* ordered Hg$_{0.5}$Zn$_{0.5}$S (No. 8), +1.6% biaxial strain in the (001) plane: DFT (r2SCAN) atomic volume 22.9 Å³/atom
* Ba$_3$Zr$_2$O$_7$ (No. 139): rigid-ion Morse (force field) atomic volume 16.1 Å³/atom
* Ba$_2$FeTaO$_6$ (No. 123), -3% uniaxial strain along [110]: DFT (PBEsol) (remark: not the ground state) atomic volume 13.0 Å³/atom
* NaTl-type LiCd (Fd-3m): PBEsol+D3(BJ) atomic volume 16.8 Å³/atom